Simulation summary

r2SCAN gives a Ga atom (bonded to 6 O at 1.89 to 2.16 Å) in melt-quenched amorphous InGaZnO4 (quench rate 270 K/ps) (no defects, quench #8) (remark: such values missed their lab check; a learned potential made the glass) a NQCC C_Q for Ga-71 of -7.2 MHz and a quadrupolar asymmetry parameter η_Q of 0.27.